tantalum niobium vanadium nitride TaNb2VN4 in P3m1 by DFT (PBEsol) => formation energy per atom -1.30 eV/atom
LiAlSe2O8 in C2/m by HSE06+BSE => lowest direct exciton binding energy 1.745 eV, spectral position of the lowest-energy bright exciton 4.218 eV, refractive index at 589 nm including excitonic effects 1.799